DFT results

| formula | symmetry | case | theory | result |
|---|---|---|---|---|
| Hf<sub>2</sub>GaN | R3m | - | optB88-vdW | enthalpy of formation -1.21 eV/atom |
| Rb<sub>2</sub>YScSe<sub>4</sub> | P2/m | uniaxial strain ε = +2.4% along [001] | HSE06 | computed band gap E<sub>g</sub> 2.49 eV |
| Pt<sub>3</sub>In<sub>2</sub>S<sub>2</sub> | R-3m | - | PET-OMAD-S (machine-learned potential) | enthalpy of formation -0.43 eV/atom |
| V4CoAg | P4/mmm | on the lattice of Ti4CoAg | r²SCAN+rVV10 | magnetic moment per atom 0.77 μB per atom |